Computed values

hybrid DFT (HSE06) predicts that In substituting for Hf neighboring Zr substituting for Hf in monoclinic HfO2 (space group #14) (charge +1, spin 1, about C1 symmetry, nucleus: O with 2 Hf at 2.07 to 2.10 Å and 1 In at 2.08 Å, 2.77 Å from the atom with the most spin) has a ¹⁷O principal hyperfine coupling constant (smallest in magnitude) of -0.56 MHz, a principal component of A(¹⁷O) with the second-largest magnitude of -6.89 MHz, an oxygen-17 hyperfine interaction tensor eigenvalue farthest from zero of -13.1 MHz and a core-polarization contribution to the ¹⁷O isotropic hyperfine coupling constant of 5.09 MHz.
r²SCAN+rVV10//rev-vdW-DF2 predicts that CHOH(ads) → HCO(ads) + H(ads) on the Ir(100) surface (remark: the same calculation in rev-vdW-DF2 missed its lab check) has a forward activation barrier from the adsorbed reactant of 0.54 eV.
PW6B95-D3(BJ)//ωB97X-D3(BJ) predicts that gaseous Mo(SiH3)CpCl2 (remark: the singlet is spin-contaminated, so the true gap may be twice this) has a spin-state splitting (singlet minus triplet) of 5.3 kJ mol⁻¹.
rev-vdW-DF2 predicts that CH2C(CH)NCCHN adsorbed on the Co/Si termination of CoSi2(110) (remark: this method missed its lab check) has a formation energy referenced to gas-phase CH4, NH3 and H2 of 6.31 eV.
hybrid DFT (HSE06) gives an O vacancy with added 2 F near the interface of amorphous HfO2 on amorphous SiO2 (2.7 Å into the amorphous HfO2 from interface 1) (remark: one site in one model; not checked against measurements) an E_B (positive = exothermic binding) from 2 atomic F, same charge +1 on both sides of the reaction of 7.44 eV.
r²SCAN with HSE06 band edges predicts that Nb substituting for La in rhombohedral perovskite LaAlO3 (at the chemical-potential limit giving the lowest formation energy, Δμ(Nb) = -0.66 eV, Δμ(La) = -3.74 eV (elemental references)) (remark: not checked against measurements) has a defect formation energy at the valence band maximum (q = +2) of -3.31 eV, a defect formation energy at the valence band maximum (q = +1) of -0.52 eV, a defect formation energy at the valence band maximum (q = 0) of 2.90 eV, a defect formation energy at the valence band maximum (q = -1) of 7.80 eV and a defect formation enthalpy with the Fermi energy at midgap of 2.00 eV.
hybrid DFT (HSE06) predicts that Cu substituting for Y in cubic Y2O3 (space group #206) (charge +2, spin 1, on the Y site with 6 O at a mean 2.28 Å, about C1 symmetry, nucleus: O with 4 Y at 2.24 to 2.33 Å, 2.8 Å from the atom with the most spin) (remark: a lower, rearranged state exists) has an isotropic ¹⁷O HFCC of -2.11 MHz, an axial component of the ¹⁷O hyperfine tensor, (A∥ − A_iso)/2 of -3.30 MHz, a ¹⁷O C_Q of -0.89 MHz, a η_EFG of 0.63, a Voronoi spin population of the atom of 0.036 electrons and a PAW-sphere s spin population of the atom of 0.001 electrons.
LAK on r²SCAN geometries predicts that a Ga atom (bonded to 4 O; 4.00 Å from the defect) at interstitial H (charge -1; as H on metal; nearest metals Ga at 1.5 Å, In at 2.7 Å, Ga at 2.8 Å, Ga at 3.5 Å and Ga at 3.6 Å) in amorphous In-Ga oxide (In:Ga = 1:2) (remark: such values missed their lab check; a learned potential made the glass; usually not the lowest form at this charge; includes a lasting rearrangement of the glass; the sign means little, as η is near 1) has a ⁷¹Ga quadrupolar coupling constant C_Q of -21.3 MHz.
harmonic transition-state theory on RPBE//rev-vdW-DF2 gives the reaction Ru(cymene)(tmm)* → Ru(cyclo[C(CH(CH3)2)CHCHC(CH2)CHCH])(tmm)* + H* on Ru(0001) precovered with 7.5 NH per nm² (1.59 nm² cell, cymene: p-cymene, tmm: trimethylenemethane) (remark: the layer has a lower arrangement that the search missed; any barrier to entering the layer is left out; may be too fast, as any rise to the separated fragments isn't counted) a log10 of the reactive sticking coefficient at 300 °C, neglecting site blocking by the layer of -31.3.
HSE06 on r²SCAN geometries predicts that α-Ga2O3 (R-3c) with H/(H+O) = 4.17% (2.6×10²¹ cm⁻³) (periodically repeated neutral dopants, lattice constants fixed at the undoped r2SCAN values, no SOC) (remark: not checked against measurements; its carriers are neither clearly free nor bound) has a host-core-aligned shift of the valence band maximum (VBM) with doping of -0.076 eV, a spectral weight retained by the valence band edge of 86 %, a H share of the VB edge of 1.3 %, a dopant-induced CB edge shift (host-core reference) of 0.186 eV, a CBM spectral weight of 89 % and a H-projected weight of the conduction-band edge of 2.7 %.
rev-vdW-DF2 predicts that atomic H adsorbed on Si-terminated Mo3Si(110) precovered with 11.8 Si per nm² (in-plane cell area 1.35 nm²) (remark: this method missed its lab check on clean surfaces; the surface itself rearranges) has a ΔE_form, H2(g) reference of -0.33 eV and a ΔΔE_ads vs. clean surface (positive = weaker binding) of -0.24 eV.
r²SCAN with a full core hole predicts that an O atom (neighbours Ga at 1.85 Å (which has 4 O), Ga at 1.87 Å (4 O), Zn at 1.94 Å (3 O); 2.62 Å from the defect) at an O vacancy (charge 0; the missing O was bonded to 2 In, 1 Ga and 1 Zn; nearest metals Zn at 1.7 Å, In at 2.1 Å, In at 2.1 Å, Ga at 2.5 Å and In at 3.3 Å) in amorphous multicomponent oxide with In, Ga and Zn cations in a mole ratio of 1:2:1 (1 eV broadening, energies calibrated against the measured ZnO peak) (remark: such values missed their lab check; a learned potential made the glass) has an O K-edge onset energy (σ = 0.25 Mb) of 532.43 eV, a centre of gravity of the oxygen K-edge X-ray absorption spectrum over 528–548 eV of 538.78 eV, a location of the 1st of 4 maxima in the O K-edge absorption cross-section of 534.7 eV, a photon energy of O K-edge absorption peak 2 of 4 of 537.3 eV, an O K-edge absorption peak energy (3rd of 4 peaks) of 543.6 eV and a photon energy of the 4th of 4 absorption maxima at the oxygen K edge of 546.3 eV.
TASK gives an O vacancy near the interface of a-Al2O3 on ML WSe2 (5.8 Å deep in the a-Al2O3 layer measured from interface 1, bonded to 4 Al) (remark: one site in one model; shallow levels aren't counted; a lower structure may be missing) a q (stable for all E_F in the 1L-WSe2 gap) of 2 e.
DFT (r2SCAN) predicts that Ca substituting for Al neighboring Hf substituting for Al in sapphire (Al2O3) (charge -2, atom: Hf with 6 O at 2.03 to 2.20 Å and 1 Al at 2.57 Å, part of the defect) has a ground-state partial charge on hafnium from Bader analysis of 1.72 e.
r²SCAN ΔSCF on r²SCAN+rVV10 geometries gives an O atom (in C13H17HfO; bonded to C and Hf) of reacted Hf(MeCp)2Me(OMe) (split into C13H17ClHfO (with Cl from the slab, with no bond to the surface) and CH3 (on Si)) on dimerized Si(100) (2×1) with a monolayer of Cl, one on each dimer atom (coverage 0.42 × 10¹⁴ cm⁻²) (remark: its lab check passed, but had no case like this; other products may be lower) an E_B(O 1s) (adsorbate-free surface E_vac = 0, calibrated to one experimental line) of 536.01 eV.
rev-vdW-DF2 gives the band of the rock of CH3 bonded to three Mo (the lower in wavenumber of 2 such; one mode per cell) at the reacting site after the step Pt(MeCp)Me3 → Pt(MeCp)Me2* + Me* on uncovered (110) face of molybdenum (in-plane cell area of 1.1 nm²) (remark: not checked against measurements; other bonds also changed, which the equation doesn't show; the product may have lower forms) an IR intensity per cell with the field normal to the surface of 0.2 km/mol.
DFT (r2SCAN) predicts that I bound to the Ir vacancy in IrSi (space group #62) (6 Si and 4 Ir around the iodine atom) has a shortest I-Si interatomic distance of 2.55 Å, a shortest I-Ir interatomic distance of 2.61 Å and an off-center displacement of I from the vacancy at the nearest ideal Ir site of 0.36 Å.
detailed balance with unit sticking on optB88-vdW//rev-vdW-DF2 predicts that HI/NiAl(100) (Al-terminated) (remark: the same calculation in rev-vdW-DF2 missed its lab check on binding energies; some starts fell apart, so it may be short-lived) has a base-10 logarithm of the desorption rate constant in s⁻¹ at 200 °C of 11.0, a base-10 logarithm of the desorption rate constant in s⁻¹ at 300 °C of 11.4 and a base-10 logarithm of the desorption rate constant in s⁻¹ at 400 °C of 11.8.
harmonic transition-state theory on rev-vdW-DF2 predicts that the elementary step CH3(ads) → CH2(ads) + H(ads) on CoAl(110) terminated by both Al and Co, at CH3 precoverage of 7.7 nm⁻² (in-plane cell area 0.91 nm²) (remark: this method missed its lab check on clean surfaces' barriers; the program warned about an electronic state) has a log10 of the forward rate constant in s⁻¹ at 200 °C of 8.8, a log10 of the forward rate constant in s⁻¹ at 300 °C of 9.6 and a log10 of the forward rate constant in s⁻¹ at 400 °C of 10.1.
HSE06 ΔSCF on r²SCAN geometries gives Sc substituting for Ga in CuAu-type InGaAs2 (In and Ga in alternate (001) planes (the real alloy is mostly random), charge 0, atom: As with 1 Ga at 2.45 Å, 1 Sc at 2.62 Å and 2 In at 2.62 Å, 2.6 Å from the defect) (remark: such values missed their lab check; one k-point can split like atoms by about 0.3 eV) an As 3d core-level shift relative to the perfect crystal of -0.27 eV.
B3LYP-D4/C-PCM gives the transition state for anionic OH⁻ cleavage of the W-O bond in the WO3 model cluster WO2(OH)-OWO2OH, in aqueous solution (6 further explicit waters, etchant at 1 mol/L, hydrolysis; at this point: W-O breaks) a magnitude of the imaginary wavenumber of 32 1/cm.
RPBE//rev-vdW-DF2 predicts that the NH* + O* → OH* + N* step on the Al-terminated (10-11) facet of Ni2Al3 (remark: not checked against measurements) has an energy of reaction with all species adsorbed separately of 0.22 eV.
harmonic transition-state theory on optB88-vdW//rev-vdW-DF2 gives the surface reaction WOF4(ads) + Si(CH3)3(ads) → WOF3(ads) + SiF(CH3)3(ads) on W(110) (remark: the same calculation in rev-vdW-DF2 missed its lab check on barriers; the path may rise further; only an estimate, as no saddle converged; further bonds break past the saddle) a log10 of the reverse reaction rate per site in s⁻¹ at unit coverages and 300 °C of -2.6.
transition-state theory on r²SCAN+rVV10 gives the ligand transfer F* + SiCl4 → Cl* + SiFCl3, which hands Cl to a top Ga atom (originally bonded to 3 N and 3 F) on GaN(0001) with 75 % F coverage relative to top-layer Ga (surface area of 1.40 nm² per cell) (remark: this method missed its lab check on barriers; a higher saddle may lie on the way; a lower path may exist; other bonds change too; the polar slab has an unscreened field) a log10 of the first-order rate constant in s⁻¹ for reaction of the adsorbed reactant at 150 °C of 9.9, a log10 of the first-order rate constant in s⁻¹ for reaction of the adsorbed reactant at 250 °C of 10.3 and a log10 of the first-order rate constant in s⁻¹ for reaction of the adsorbed reactant at 350 °C of 10.5.